Formula & Space group & Method & Total (electronic + ionic) dielectric constant & measured \\
\hline
Zr2As3PS12 & Pm & r²SCAN & 10.6 & - \\
Mg$_{4}$CdO$_{5}$ & #71 & DFT-LDA & 14.4 & - \\
Sc$_{2}$MgO$_{4}$ & #227 & GGA-PBEsol & 15.2 & - \\
BaTa$_{2}$O$_{6}$ & #55 & GGA-PBEsol & 38.0 & BaTa2O6 (phase not stated): static permittivity = 22 (film) \\
TiSiO$_{4}$ & #216 & GGA-PBEsol & 4.9 & Ti0.5Si0.5O2 (alloy): static permittivity = 23 (sol-gel film calcined at 600 C, 0.5 kHz to 13 MHz, approximate) \\
HfZrTi2O8 & I-4 & GGA-PBE & 30.2 & - \\
YInAl$_{2}$O$_{6}$ & #146 & GGA-PBE & 15.8 & - \\
tetragonal PbTiO$_{3}$ & - & GGA-PBE & 33.2 & static permittivity = 200 (tetragonal perovskite, 298 K) \\